Computed values

Compound  Symmetry  Functional  V/N [Å³ per atom]
Pb8FeSi6O21  C2/c, no. 15  r²SCAN+U+rVV10  16.4
Ca2AsBr  R-3m  GGA-PBE  28.9